MoMn in Cmmm, No. 65, (010)-oriented surface, 12.7 Å slab; PBEsol; net magnetization 0.68 μB/atom
NiAlO$_3$ in R$\bar{3}$, No. 148; PBE; net magnetization 0.20 μB/atom
MnFe$_2$Ni in P4mm, No. 99; r2SCAN; net magnetization 2.47 μB/atom
NiFe in C2/m, No. 12, (001)-oriented surface, 8.5 Å slab; r2SCAN; net magnetization 1.81 μB/atom